{"compound": "bare Ru(0001)", "system": "reaction CCTBA → C12H9Co2O6* + H* (by C-H scission; CCTBA = dicobalt hexacarbonyl tert-butylacetylene), 1.01 nm² cell", "method": "r2SCAN+rVV10", "remark": "not checked against measurements", "reaction energy (from the separated reactants to the adsorbed products) [eV]": -7.82}
{"compound": "the reaction Mo(Cp)* → Mo* + (Cp)* on Mo(110) precovered with 10.7 O per nm²", "system": "1.12 nm² cell", "method": "rev-vdW-DF2", "remark": "this method puts whole depositions too far uphill; the layer rearranges into a higher form than its reference, and a lower one may exist; the layer has a lower arrangement that the search missed", "reaction energy (each species adsorbed separately) [eV]": 1.06}